First-principles data

HSE06 hybrid DFT predicts that F on O's site next to a vacancy of O in monoclinic ZrO2 (space group P21/c) (charge 0, spin 1/2, on the O site with 4 Zr at a mean 2.21 Å and the O site with 3 Zr at a mean 2.09 Å, about C1 symmetry, nucleus: Zr with 5 O at 2.11 to 2.23 Å and 1 F at 2.23 Å, with the most spin) (remark: hardly checked against measurements for such a metal; much of the isotropic part may be the PAW potential's error; the isotropic part is numerically unsure by about 3 MHz; the orbital term is left out, and may be large; the isotropic part lacks core polarization) has a smallest-magnitude principal value of the ⁹¹Zr hyperfine tensor of 24.3 MHz, a zirconium-91 principal hyperfine coupling (intermediate in magnitude) of 48.6 MHz and a largest-magnitude principal value of the ⁹¹Zr hyperfine tensor of 68.2 MHz. HSE06 hybrid DFT gives N on O's site in ZrSiO4 (space group I41/amd) (charge 0, spin 1/2, about Cs symmetry, nucleus: Zr with 7 O at 2.12 to 2.30 Å and 1 N at 2.19 Å, 2.19 Å from the atom with the most spin) (remark: the isotropic part is numerically unsure by about 3 MHz; the isotropic part lacks core polarization) a smallest-magnitude principal value of the ⁹¹Zr hyperfine tensor of 12.0 MHz, a zirconium-91 principal hyperfine coupling (intermediate in magnitude) of 14.1 MHz and a largest-magnitude principal value of the ⁹¹Zr hyperfine tensor of 15.9 MHz. HSE06 hybrid DFT predicts that interstitial N in HfZrO4 (space group Pc) (polar orthorhombic phase, Hf and Zr in alternate (001) planes, charge 0, spin 1/2, about C1 symmetry, nucleus: Zr with 7 O at 2.03 to 2.27 Å, 4.58 Å from the atom with the most spin) (remark: the isotropic part is numerically unsure by about 3 MHz; the isotropic part lacks core polarization) has a smallest-magnitude principal value of the ⁹¹Zr hyperfine tensor of -4.74 MHz, a zirconium-91 principal hyperfine coupling (intermediate in magnitude) of -4.83 MHz and a largest-magnitude principal value of the ⁹¹Zr hyperfine tensor of -6.72 MHz. HSE06 hybrid DFT gives Zr replacing Si adjacent to a vacant Si site in α-quartz SiO$_{2}$ (space group P3$_{2}$21, No. 154) (charge -1, spin 1/2, about C1 symmetry, nucleus: Zr with 6 O at 1.96 to 2.42 Å, part of the defect, 2.42 Å from the atom with the most spin) (remark: the isotropic part is numerically unsure by about 3 MHz; the isotropic part lacks core polarization) a smallest-magnitude principal value of the ⁹¹Zr hyperfine tensor of 3.29 MHz, a zirconium-91 principal hyperfine coupling (intermediate in magnitude) of 3.54 MHz and a largest-magnitude principal value of the ⁹¹Zr hyperfine tensor of 4.35 MHz.